compound & symmetry & system & method & remark & result \\
\hline
In2SeS & P-6m2 & - & PBE+D3(BJ) & - & hole effective mass (harmonic mean over directions) 0.181 mₑ; arithmetic mean of the Voigt and Reuss shear moduli 15.49 GPa; Young's modulus (Voigt–Reuss–Hill average) 39.56 GPa; elastic stiffness constant C11 69.19 GPa; elastic stiffness constant C12 23.34 GPa \\
HfSnO4 & Pmmm & - & DFT (PBEsol) & - & hole effective mass (harmonic mean over directions) 1.653 mₑ \\
Al8P7As & Cm & - & PBE+D3(BJ) & doubtful & hole effective mass (harmonic mean over directions) 0.317 mₑ \\
Al5P2As3 & R3m & - & DFT (PBEsol) & - & hole effective mass (harmonic mean over directions) 0.302 mₑ \\
In2AlN3 & Cmc21 & +2.25% biaxial strain in the (100) plane, other dimensions held & DFT (PBEsol) & - & hole effective mass (harmonic mean over directions) 0.195 mₑ; strain energy per atom 14.53 meV/atom; average in-plane stress (tensile positive) 7.619 GPa \\
NaLiS2 & P63/mmc & - & SCAN & - & hole effective mass (harmonic mean over directions) 0.822 mₑ \\
AlBN2 & P-3m1 & at 3 GPa & PBE+D3(BJ) & - & hole effective mass (harmonic mean over directions) 2.487 mₑ \\
BaBPF10 & P-62m & +1.5% biaxial strain in the (0001) plane & DFT (PBE) & doubtful & hole effective mass (harmonic mean over directions) 8.176 mₑ \\